Calculated properties

compound & system & theory & remark & log10 of the relative uptake rate on W(110) versus Si3N4 at 150 °C & log10 of the relative uptake rate on W(110) versus Si3N4 at 250 °C & log10 of the relative uptake rate on W(110) versus Si3N4 at 350 °C \\
\hline
bare W(110) versus amorphous Si3N4 with 4.3 NH2 and 4.3 NH per nm² & initial uptake of Mo(CO)6 after the inhibitor isopropanol (100 Pa; a full layer wherever it stays), precursor at 10 Pa & transition-state theory on r2SCAN+rVV10 (no better than guessing on published processes) & this method missed its lab check on sticking probabilities; first steps on ideal surfaces, not a film's selectivity; one patch of a glass that a learned potential made; the slab has a lower form; this approach missed its lab check on selectivity; uptake on Si3N4 is rough; uptake on W(110) is rough & -3.7 & -3.3 & -3.1 \\